First-principles data

Calculations on LaTaON2 [Fmmm] with r2SCAN yield an electron DOS mass mde of 0.83 mₑ, a Nc at room temperature of 1.9e+19 per cm³, a ΔE to next CB of 0.16 eV, a hole effective mass mp* of 1.1 mₑ, a DOS effective mass m*_DOS (holes) of 2.0 mₑ and an effective density of states in the valence band at room temperature of 7.3e+19 per cm³.

With r2SCAN, we obtain for Al2O3 [Pm] an electron DOS mass mde of 0.45 mₑ, a Nc at room temperature of 7.5e+18 per cm³, a ΔE to next CB of 2.43 eV, a hole effective mass mp* of 8.6 mₑ, a DOS effective mass m*_DOS (holes) of 8.8 mₑ and an effective density of states in the valence band at room temperature of 6.6e+20 per cm³.

With r²SCAN+rVV10, we obtain for Cs2InAs [Amm2] an electron DOS mass mde of 2.4 mₑ, a Nc at room temperature of 9.4e+19 per cm³, a ΔE to next CB of 0.99 eV, a hole effective mass mp* of 1.9 mₑ, a DOS effective mass m*_DOS (holes) of 3.1 mₑ and an effective density of states in the valence band at room temperature of 1.4e+20 per cm³.

Calculations on K3Ca2RhO6 [C2/m] with r2SCAN yield an electron DOS mass mde of 11 mₑ, a Nc at room temperature of 9.4e+20 per cm³, a gap to the next-higher conduction band in the same spin channel of 0.00 eV, a hole effective mass mp* of 9.2 mₑ, a DOS effective mass m*_DOS (holes) of 13 mₑ and an effective density of states in the valence band at room temperature of 1.2e+21 per cm³.

With r2SCAN, we obtain for K2SrOsO6 [I4/m] an electron DOS mass mde of 2.2 mₑ, a Nc at room temperature of 8.4e+19 per cm³, a ΔE to next CB of 0.58 eV, a hole effective mass mp* of 4.1 mₑ, a DOS effective mass m*_DOS (holes) of 13 mₑ and an effective density of states in the valence band at room temperature of 1.2e+21 per cm³.

Calculations on Ca2HfWO6 [P2_1/c] with r²SCAN+U yield an electron DOS mass mde of 4.2 mₑ, a Nc at room temperature of 2.2e+20 per cm³, a gap to the next-higher conduction band in the same spin channel of 0.00 eV, a hole effective mass mp* of 5.4 mₑ, a DOS effective mass m*_DOS (holes) of 10 mₑ and an effective density of states in the valence band at room temperature of 8e+20 per cm³.

Calculations on CdAl2B28 [P1] with r2SCAN yield an electron DOS mass mde of 1.3 mₑ, a Nc at room temperature of 3.9e+19 per cm³, a ΔE to next CB of 0.64 eV, a hole effective mass mp* of 1.2 mₑ, a DOS effective mass m*_DOS (holes) of 2.2 mₑ and an effective density of states in the valence band at room temperature of 8.2e+19 per cm³.

With r²SCAN+U, we obtain for Li2Mn(HPO4)(PO4) [P2_1] an electron DOS mass mde of 25 mₑ, a Nc at room temperature of 3.1e+21 per cm³, a gap to the next-higher conduction band in the same spin channel of 0.00 eV, a hole effective mass mp* of 5.1 mₑ, a DOS effective mass m*_DOS (holes) of 5.3 mₑ and an effective density of states in the valence band at room temperature of 3.1e+20 per cm³.

With r²SCAN+rVV10, we obtain for Cs2Zn3S4 [Ibam] an electron DOS mass mde of 0.49 mₑ, a Nc at room temperature of 8.5e+18 per cm³, a ΔE to next CB of 0.18 eV, a hole effective mass mp* of 2.0 mₑ, a DOS effective mass m*_DOS (holes) of 2.6 mₑ and an effective density of states in the valence band at room temperature of 1.1e+20 per cm³.

With r2SCAN, we obtain for LiBiHgF6 [P-31c] an electron DOS mass mde of 0.86 mₑ, a Nc at room temperature of 2e+19 per cm³, a ΔE to next CB of 0.44 eV, a hole effective mass mp* of 1.6 mₑ, a DOS effective mass m*_DOS (holes) of 2.5 mₑ and an effective density of states in the valence band at room temperature of 9.8e+19 per cm³.

With r²SCAN+rVV10, we obtain for C5H5F5O2Zn [P-1] an electron DOS mass mde of 16 mₑ, a Nc at room temperature of 1.6e+21 per cm³, a ΔE to next CB of 0.01 eV, a hole effective mass mp* of 10 mₑ, a DOS effective mass m*_DOS (holes) of 11 mₑ and an effective density of states in the valence band at room temperature of 9.7e+20 per cm³.

Calculations on TbPtSb [F-43m] with r2SCAN yield an electron DOS mass mde of 0.063 mₑ, a Nc at room temperature of 4e+17 per cm³, a ΔE to next CB of 1.12 eV, a hole effective mass mp* of 0.24 mₑ, a DOS effective mass m*_DOS (holes) of 0.79 mₑ and an effective density of states in the valence band at room temperature of 1.8e+19 per cm³.

With r²SCAN+rVV10, we obtain for skutterudite Sn3Ir2Te3 an electron DOS mass mde of 0.58 mₑ, a Nc at room temperature of 1.1e+19 per cm³, a ΔE to next CB of 0.00 eV, a hole effective mass mp* of 0.14 mₑ, a DOS effective mass m*_DOS (holes) of 0.13 mₑ and an effective density of states in the valence band at room temperature of 1.1e+18 per cm³.

Calculations on Mn2(HPO3)F2 [Pnma] with r²SCAN+U yield an electron DOS mass mde of 1.5 mₑ, a Nc at room temperature of 4.6e+19 per cm³, a gap to the next-higher conduction band in the same spin channel of 0.24 eV, a hole effective mass mp* of 21 mₑ, a DOS effective mass m*_DOS (holes) of 21 mₑ and an effective density of states in the valence band at room temperature of 2.4e+21 per cm³.

With r²SCAN+U, we obtain for Ni3Sn2V(PO4)6 [R3] an electron DOS mass mde of 22 mₑ, a Nc at room temperature of 2.6e+21 per cm³, a gap to the next-higher conduction band in the same spin channel of 0.00 eV, an energy offset to the CBM of the other spin channel of 0.84 eV, a hole effective mass mp* of 48 mₑ and a DOS effective mass m*_DOS (holes) of 15 mₑ.

Calculations on Pb2Ir2O7 pyrochlore with r2SCAN yield an electron DOS mass mde of 2.3 mₑ, a Nc at room temperature of 8.5e+19 per cm³, a ΔE to next CB of 0.42 eV, a hole effective mass mp* of 0.65 mₑ, a DOS effective mass m*_DOS (holes) of 2.1 mₑ and an effective density of states in the valence band at room temperature of 7.9e+19 per cm³.

Calculations on Cu2GaAlS4 [I-42m] with r2SCAN yield an electron DOS mass mde of 0.25 mₑ, a Nc at room temperature of 3.1e+18 per cm³, a ΔE to next CB of 0.92 eV, a hole effective mass mp* of 0.98 mₑ, a DOS effective mass m*_DOS (holes) of 1.9 mₑ and an effective density of states in the valence band at room temperature of 6.4e+19 per cm³.

Calculations on PbZrO3 [Amm2] with r2SCAN yield an electron DOS mass mde of 0.59 mₑ, a Nc at room temperature of 1.1e+19 per cm³, a ΔE to next CB of 1.06 eV, a hole effective mass mp* of 0.66 mₑ, a DOS effective mass m*_DOS (holes) of 0.70 mₑ and an effective density of states in the valence band at room temperature of 1.5e+19 per cm³.

With r2SCAN, we obtain for Mg3NpZr2N6 [C2/m] an electron DOS mass mde of 0.67 mₑ, a Nc at room temperature of 1.4e+19 per cm³, a gap to the next-higher conduction band in the same spin channel of 0.15 eV, a hole effective mass mp* of 6.2 mₑ, a DOS effective mass m*_DOS (holes) of 9.0 mₑ and an effective density of states in the valence band at room temperature of 6.7e+20 per cm³.

Calculations on C12H12F5NO4Ti [P-1] with r²SCAN+rVV10 yield an electron DOS mass mde of 19 mₑ, a Nc at room temperature of 2e+21 per cm³, a ΔE to next CB of 0.14 eV, a hole effective mass mp* of 22 mₑ, a DOS effective mass m*_DOS (holes) of 10 mₑ and an effective density of states in the valence band at room temperature of 8.5e+20 per cm³.

With r²SCAN+rVV10, we obtain for C17H16AgClN2 [P-1] an electron DOS mass mde of 1.9 mₑ, a Nc at room temperature of 6.3e+19 per cm³, a ΔE to next CB of 0.18 eV, a hole effective mass mp* of 34 mₑ, a DOS effective mass m*_DOS (holes) of 12 mₑ and an effective density of states in the valence band at room temperature of 1e+21 per cm³.

With r2SCAN, we obtain for K2Na2Gd4Nb2O13 [C2/c] an electron DOS mass mde of 14 mₑ, a Nc at room temperature of 1.3e+21 per cm³, a gap to the next-higher conduction band in the same spin channel of 0.00 eV, a hole effective mass mp* of 3.6 mₑ, a DOS effective mass m*_DOS (holes) of 4.7 mₑ and an effective density of states in the valence band at room temperature of 2.5e+20 per cm³.

With r2SCAN, we obtain for ZnMnAl4Se8 [C2] an electron DOS mass mde of 0.30 mₑ, a Nc at room temperature of 4.1e+18 per cm³, a gap to the next-higher conduction band in the same spin channel of 0.13 eV, a hole effective mass mp* of 4.8 mₑ, a DOS effective mass m*_DOS (holes) of 5.5 mₑ and an effective density of states in the valence band at room temperature of 3.2e+20 per cm³.

Calculations on Y3AsO7 [Cmcm] with r2SCAN yield an electron DOS mass mde of 0.73 mₑ, a Nc at room temperature of 1.6e+19 per cm³, a ΔE to next CB of 1.48 eV, a hole effective mass mp* of 1.6 mₑ, a DOS effective mass m*_DOS (holes) of 1.8 mₑ and an effective density of states in the valence band at room temperature of 5.9e+19 per cm³.

Calculations on Ca2WO5 [P2_1/c] with r2SCAN yield an electron DOS mass mde of 4.0 mₑ, a Nc at room temperature of 2e+20 per cm³, a ΔE to next CB of 0.00 eV, a hole effective mass mp* of 5.5 mₑ, a DOS effective mass m*_DOS (holes) of 5.2 mₑ and an effective density of states in the valence band at room temperature of 3e+20 per cm³.

Calculations on BaHfGe2O7 [C2] with r2SCAN yield an electron DOS mass mde of 0.44 mₑ, a Nc at room temperature of 7.4e+18 per cm³, a ΔE to next CB of 1.52 eV, a hole effective mass mp* of 2.4 mₑ, a DOS effective mass m*_DOS (holes) of 3.8 mₑ and an effective density of states in the valence band at room temperature of 1.8e+20 per cm³.

Calculations on Sr3B2Se6 [C2/c] with r²SCAN+rVV10 yield an electron DOS mass mde of 3.1 mₑ, a Nc at room temperature of 1.4e+20 per cm³, a ΔE to next CB of 0.00 eV, a hole effective mass mp* of 1.3 mₑ, a DOS effective mass m*_DOS (holes) of 3.4 mₑ and an effective density of states in the valence band at room temperature of 1.6e+20 per cm³.

Calculations on α-LiMgP with r2SCAN yield an electron DOS mass mde of 0.70 mₑ, a Nc at room temperature of 1.5e+19 per cm³, a ΔE to next CB of 1.99 eV, a hole effective mass mp* of 0.72 mₑ, a DOS effective mass m*_DOS (holes) of 2.9 mₑ and an effective density of states in the valence band at room temperature of 1.2e+20 per cm³.

Calculations on RbNa3Li12Si4O16 [I4/m] with r2SCAN yield an electron DOS mass mde of 0.55 mₑ, a Nc at room temperature of 1e+19 per cm³, a ΔE to next CB of 1.44 eV, a hole effective mass mp* of 3.9 mₑ, a DOS effective mass m*_DOS (holes) of 5.2 mₑ and an effective density of states in the valence band at room temperature of 3e+20 per cm³.

With r2SCAN, we obtain for AgIrF7 [Pnma] an electron DOS mass mde of 0.92 mₑ, a Nc at room temperature of 2.2e+19 per cm³, a gap to the next-higher conduction band in the same spin channel of 0.24 eV, a hole effective mass mp* of 4.3 mₑ, a DOS effective mass m*_DOS (holes) of 9.0 mₑ and an effective density of states in the valence band at room temperature of 6.7e+20 per cm³.

With r²SCAN+rVV10, we obtain for CsNpCl6 [R-3m] an electron DOS mass mde of 18 mₑ, a Nc at room temperature of 1.9e+21 per cm³, a gap to the next-higher conduction band in the same spin channel of 0.00 eV, a hole effective mass mp* of 37 mₑ, a DOS effective mass m*_DOS (holes) of 16 mₑ and an effective density of states in the valence band at room temperature of 1.6e+21 per cm³.

With r²SCAN+rVV10, we obtain for BaAgTaS4 [P2_1/m] an electron DOS mass mde of 3.5 mₑ, a Nc at room temperature of 1.6e+20 per cm³, a ΔE to next CB of 0.03 eV, a hole effective mass mp* of 1.7 mₑ, a DOS effective mass m*_DOS (holes) of 2.7 mₑ and an effective density of states in the valence band at room temperature of 1.1e+20 per cm³.